Calculations on the bound vacancy–bromine pair in Pd in Fm3̄m, No. 225 (vacancies in equilibrium, under 1 bar each of HBr and H2, if no compound forms) with PBEsol on rescaled r2SCAN geometries (remark: not checked against measurements; run without spin, though r2SCAN would give the crystal moments) yield a log₁₀ ceq (dissolved Br atoms per host atom, T = 100 °C) of -25.3, a log₁₀ ceq (dissolved Br atoms per host atom, T = 400 °C) of -15.7 and a log₁₀ ceq (dissolved Br atoms per host atom, T = 800 °C) of -11.1.

Calculations on interstitial Br in TiAl3 in I4/mmm (Br takes a site of Al and pushes that atom out, under 1 bar each of HBr and H2, if no compound forms) with RPBE on rescaled r2SCAN geometries (remark: not checked against measurements) yield a log₁₀ ceq (dissolved Br atoms per host atom, T = 100 °C) of -74.9, a log₁₀ ceq (dissolved Br atoms per host atom, T = 400 °C) of -43.6 and a log₁₀ ceq (dissolved Br atoms per host atom, T = 800 °C) of -28.9.